Simulation summary

optB88-vdW//r²SCAN+rVV10 predicts that the reaction [C2H3O2]* + Ru(tmm)(CO)3 → [C2H3O2]Ru(tmm)(CO)2* + CO (Ru(tmm)(CO)3 = tricarbonyl(trimethylenemethane)ruthenium) at a full inhibitor layer of acetic acid (bound by AcOH → C2H3O2* + ½ H2; 7.4 per nm²) on bare W(110) (1.48 nm² cell) (remark: not checked against measurements; an unconfirmed saddle) has a transition-state energy relative to the separated reactants of 1.24 eV and a surface reaction barrier starting from the adsorbed state of 1.72 eV.
CCSD(T)//ωB97X-D3(BJ) gives the gas-phase dissociation TeH(OEt) → TeH + OEt (remark: not checked against measurements; a structure keeps a stray imaginary mode) an energy required to break the bond at T = 0 K of 2.09 eV.
r²SCAN gives the V_Zr–Cl complex in ZrN (Fm-3m, no. 225) (Cl coordinated by 6 N and 4 Zr) a Bader charge on Cl of -0.70 e and a Cl Bader volume of 16.7 Å³.
HSE06 on r²SCAN geometries predicts that an In atom (neighbours O at 2.02, 2.09, 2.10 and 2.11 Å; nearest metal Zn at 3.36 Å; 2.11 Å from the defect) at an O vacancy (charge +2; the missing O was bonded to 3 In; nearest metals In at 2.1 Å, In at 2.3 Å, In at 2.5 Å, In at 2.9 Å and In at 3.4 Å) in amorphous In-Ga-Zn-O (In:Ga:Zn = 10:1:1) (remark: such values missed their lab check, which had only other elements; a learned potential made the glass) has a ¹¹⁵In NQCC (C_Q) of 578 MHz and an electric-field-gradient (EFG) asymmetry η of 0.40.
ωB97M-V/SMD//B3LYP-D4 with 12 explicit outer waters gives the MoO2(C6H5O7)(OH)²⁻ ion in water solution (octahedral, singlet, ligand bound by 1 alcohol O and 2 carboxyl O, protonated at carboxyl O; ligand, in any protonation state: citrate) a Σq_IAO(outer H2O) of -0.42 e.
PBEsol ΔSCF on r²SCAN+rVV10 geometries gives a Br atom (in Br3Hf; bonded to Hf; accepting an H bond from O; Br-Hf 2.61 Å) of the adsorbed product of the step O-H* + HfBr4 → O-HfBr3* + HBr on hydroxylated α-Al2O3(0001) slab carrying 15.3 bridging OH groups per square nanometer of surface (0.73 nm⁻² coverage) (remark: its lab check passed, but had no case like this; the product may have lower forms) a Br 3d5/2 binding energy (referenced to the vacuum level of the adsorbate-free surface, calibrated to one measured line) of 72.75 eV.
r²SCAN-D4//ωB97X-D3(BJ) predicts that the gas-phase dissociative electron attachment e⁻ + AcOnBu → CH3CH2CH2CH2O⁻ + CH3CO (parent molecule: butyl acetate) (remark: not checked against measurements) has a thermochemical reaction threshold ΔE(0 K) of 2.39 eV.
a collision-limit estimate on ωB97M(2)//PBE0-D3(BJ) predicts that the gas-phase reaction GeEtCl3 → GeEtCl2 + Cl (remark: not checked against measurements) has an upper bound on log10(k∞/s⁻¹) at 200 °C of -26.5, an upper bound on log10(k∞/s⁻¹) at 300 °C of -18.9 and an upper bound on log10(k∞/s⁻¹) at 400 °C of -13.5.
harmonic transition-state theory on optB88-vdW//rev-vdW-DF2 gives decomposition of surface-bound OSiO to SiO* and O* on Ru/Si-terminated CsCl-type RuSi (110) (remark: the same calculation in rev-vdW-DF2 missed its lab check on barriers; the surface itself rearranges; a pose that displaces a surface atom is lower) a log10 k_f(200 °C) in s⁻¹ of 0.1, a log10 k_f(300 °C) in s⁻¹ of 2.4 and a log10 k_f(400 °C) in s⁻¹ of 4.0.
ωB97M-V/SMD//B3LYP-D4 with no outer waters gives aqueous [WO(OH)4(H2O)]⁻ (distorted octahedral, doublet) an intrinsic atomic orbital partial charge on tungsten of 1.89 e, an average intrinsic atomic orbital (IAO) charge per OH ligand of -0.54 e, a net charge of the inner-sphere water molecule in the intrinsic atomic orbital basis of 0.06 e, an oxo oxygen partial charge from intrinsic atomic orbital analysis of -0.78 e, a highest IAO charge on any H atom of 0.415 e and an atomic spin population of tungsten of 0.96.
LAK on r²SCAN geometries predicts that W-doped β-Ga2O3 (C2/m, 1.67% of Ga sites substituted, 6.3×10²⁰ cm⁻³) (charge-neutral periodic doping, site bonded to 6 oxygen atoms, cell fixed to the undoped r2SCAN lattice, dopant site symmetry m, no spin-orbit interaction) (remark: not checked against measurements; dopant states pin the Fermi level, so the carrier count is an estimate) has a mean energy of the minority-spin W d level in the conduction band (above the valence band edge) of 6.49 eV, a bottom of the minority-spin W d level in the conduction band (above the valence band edge) of 6.12 eV, a top of the minority-spin W d level in the conduction band (above the valence band edge) of 6.82 eV, an occupancy of the minority-spin W d level in the conduction band of 0.0 % and a share on W of the minority-spin W d level in the conduction band of 42 %.
r²SCAN+rVV10//rev-vdW-DF2 gives CHNCHO adsorbed on Cu(111) (remark: the same calculation in rev-vdW-DF2 missed its lab check) a formation energy referenced to gas-phase CH4, NH3, H2O and H2 of 4.52 eV.